When Li<sub>Hg</sub> in HgTe<sub>3</sub>Zn<sub>2</sub> [Cc, monoclinic] is calculated with HSE, the (0/-) acceptor level above the valence band is 0.03 eV and the (0/-) acceptor level below the conduction band is 1.41 eV.